Simulation summary

r2SCAN+rVV10 gives La7RhCl12 in R-3 a closest La–Rh contact distance of 2.82 Å and a closest La–Cl contact distance of 2.83 Å.
r2SCAN + SOC gives K6SrI8 in Fm-3m a spin splitting of the valence band of 0.00 meV, a linear spin-splitting coefficient for holes of 0.00 eV Å, a spin splitting of the conduction band of 0.00 meV and a conduction-band spin-splitting constant α of 0.00 eV Å.
r2SCAN+U+rVV10 shifted to the HSE06 gap predicts that Li2Co(CO3)2·4H2O in C2/c has a long-wavelength refractive index of 1.58, an electronic contribution to the dielectric constant of 2.49, a real refractive index (589 nm) of 1.59, a long-wavelength birefringence of 0.107, a birefringence at 589 nm of 0.112 and a constringence of 62.
r2SCAN predicts that BaLaAlO4 in P212121 has a number of electrons in occupied 5p states per Ba atom of 5.9, an occupied Ba 5p band center relative to the valence band maximum of -10.52 eV, a number of electrons in occupied 5d states per La atom of 1.2, an occupied La 5d band center relative to the valence band maximum of -2.09 eV, a number of electrons in occupied 4f states per La atom of 0.2 and an occupied La 4f band center relative to the valence band maximum of -1.21 eV.
r2SCAN predicts that LaSn in Cmcm has a V/N of 32.3 A^3/atom.
r2SCAN gives MgZn2-type YTc2 a N(EF) of 1.14 per eV per atom.
r2SCAN+rVV10 gives ernstburkeite (C2H30MgO18S2) an energy separation between the two highest valence bands of 0.00 eV.
r2SCAN gives RhZn2 in Fddd, orthorhombic a N(EF) of 0.39 per eV per atom.
r2SCAN predicts that Y2NiGa in P21/m, monoclinic has a plasma frequency ωp of 2.69 eV, a r.m.s. Fermi speed of 2.99 ×10⁵ m/s, a ρ·λ of 21.9 ×10⁻¹⁶ Ω m², a ħω_p,min of 2.13 eV, a plasma frequency along the direction where it is highest of 3.13 eV and an electrical resistivity times electron mean free path (ρ·λ) for transport along the best axis of 17.0 ×10⁻¹⁶ Ω m².
r2SCAN+U predicts that KV3F9 in Amm2 has a net magnetization of 0.54 Bohr magnetons per atom.
r2SCAN predicts that Hf3SiO8 in P-43m, cubic has a CBM effective mass of 2.20 m0.
r2SCAN+rVV10 gives palladium tetrachloride in C2/c, monoclinic a mh at 6° to [001] of 1.8 m0, a hole mass along the b-axis of 2.2 m0 and a mh at 6° to the (100) plane normal of 10 m0.